Computed values

* ordered Hf<sub>0.5</sub>Zr<sub>1.5</sub>N (No. 164), neutral Hf vacancy (V<sub>Hf</sub>), 36-site supercell: r2SCAN D(E) averaged from about 0.4 eV below to about 0.4 eV above E<sub>F</sub> 0.662 states/eV per atom